Calculated properties

BaInF5 (P212121) | HSE | calculated direct band gap: 6.52 eV | calculated electronic band gap Eg with SOC included: 6.50 eV
AgMnZrS4 (Imma) | r²SCAN | shear modulus of elasticity: 21.6 GPa | Young's modulus (Y): 58.8 GPa | Poisson's ratio ν: 0.36 | theoretical density: 4.31 g/cm^3 | incompressibility K: 68.5 GPa | universal elastic anisotropy index: 1.0